MgScPtAu (F4̄3m) by HSE06 -> density of states within about 0.4 eV of the Fermi level 0.413 states/eV per atom